Simulation summary

formula  symmetry  system  method  remark  result
Hf3Sb  P1  Bi at the Sb position, 1/8 substitution  DFT-HSE06  doubtful: it includes the strain energy of another functional's geometry  substitution energy 1.13 eV
TiCs2Br5I(100)  I4mm  slab thickness = 15.3 Å  vdW-DF3-opt2  -  calculated band gap 1.29 eV
InZn3Pd4La2  P-4m2  neutral La interstitial, 30-atom cell, chemical potentials of the pure elements  OFR2  doubtful: it includes the strain energy of another functional's geometry  formation energy 2.60 eV
Nb2Ge  I4/mcm  neutral N interstitial, 24-atom cell, Nb-rich  DFT-PBEsol  -  formation energy -0.89 eV
MoYB4  Pbam  In at the B position (site 3 of 4), 1/32 substitution  DFT-r2SCAN  -  lattice constant a 6.121 Å; lattice constant b 11.80 Å; lattice constant c 3.646 Å; mean distance from the doped site to its 3 nearest neighbours 2.135 Å; change in volume per atom 3.693 %
Ag4Mg2Sr  I4/mmm  -  DFT-PBEsol  -  volume 20.6 Å³ per atom
CoScP  Pnma  neutral Co vacancy, 24-site supercell  DFT-r2SCAN  -  density of states within about 0.4 eV of the Fermi level 0.430 states/eV per atom; spin polarisation near the Fermi level -17.01 %; net spin moment of the cell 5.249 μB; largest spin moment on one atom 0.973 μB
In2RhIr(110)  Fm-3m  slab thickness = 11.3 Å  DFT-HSE06  doubtful: it includes the strain energy of another functional's geometry  surface energy 1.23 J/m²
PbSnS2  Pmmn  (010) surface, 5.8 Å film  DFT-PBEsol  -  ionization potential 4.30 eV
Ru2Ba6N6O  R-3  -  SevenNet-0 (machine-learned potential)  -  formation energy -0.79 eV per atom
NbTa5C6  P-3m1  neutral B interstitial, 48-site supercell  r2SCAN-L  -  density of states within about 0.4 eV of the Fermi level 0.309 states/eV per atom
GaZn2Ir3(010)  Cmmm  slab thickness = 12.7 Å  OFR2  -  density of states within about 0.2 eV of the Fermi level 0.707 states/eV per atom
PdPtCo2(110)  P4/mmm  slab thickness = 9.3 Å  DFT-PBEsol  -  density of states within about 0.2 eV of the Fermi level 1.430 states/eV per atom; spin polarisation near the Fermi level -75.42 %; largest spin moment on one atom 2.077 μB
CaTiF6  C2/m  (100) surface, 8.2 Å film  r2SCAN+rVV10  -  electron affinity 4.63 eV
SrEuMg2Bi4  Cmcm  -  DFT-r2SCAN  -  volume 31.5 Å³ per atom
Ga2BaGe2  Cmcm  -  DFT-PBEsol  -  elastic Debye temperature 261.5 K